DFT results

We ran r2SCAN+rVV10 on LaBiTe in P4/nmm and found that its enthalpy of formation is -1.4 eV/atom.
We ran rev-vdW-DF2 on hexagonal rhenium diboride in P6₃/mmc and found that its enthalpy of formation is -0.4 eV/atom.
When ZrTiTe₄ in P2/m is calculated with r2SCAN+rVV10, the enthalpy of formation is -0.9 eV/atom.
We ran r2SCAN+rVV10 on Li₈In₃ in R3̄m and found that its enthalpy of formation is -0.3 eV/atom.
When La₃Al₂O₇ in I4/mmm is calculated with DFT (r2SCAN), the enthalpy of formation is -3.5 eV/atom.
When K₂TeS₃ (potassium trithiotellurite) in P2₁/c is calculated with DFT (r2SCAN), the enthalpy of formation is -0.9 eV/atom.
When Ca₂TiRuO₆ in P2₁/c is calculated with DFT (r2SCAN), the enthalpy of formation is -2.8 eV/atom.
When Sc₆GeS₃ in P2₁/m is calculated with DFT (r2SCAN), the enthalpy of formation is -1.5 eV/atom.